First-principles data

Within DFT (r2SCAN), Ni3ZnN [Pm-3m] is found to have a CIELAB lightness of 68, an a* value of 6, a CIE 1976 b* coordinate of 9 and a chroma (C*ab) of 11.